{"compound": "V3BiSb", "space_group": "#166", "method": "r²SCAN", "density ρ [g cm⁻³]": 8.791, "mean NN distance [Å]": 2.681, "lattice parameter a [Å]": 5.615, "length of lattice vector c [Å]": 20.07, "average nearest-neighbor distance around Sb (CN = 6) [Å]": 2.770, "average nearest-neighbor distance around Bi (CN = 6) [Å]": 2.817}
{"compound": "ordered Cd0.75Hg0.25Se", "space_group": "#7", "method": "r²SCAN", "density ρ [g cm⁻³]": 6.083, "mean NN distance [Å]": 2.660, "lattice parameter a [Å]": 7.105, "lattice constant b [Å]": 8.703, "length of lattice vector c [Å]": 7.538, "conventional unit-cell parameter β [°]": 90.01}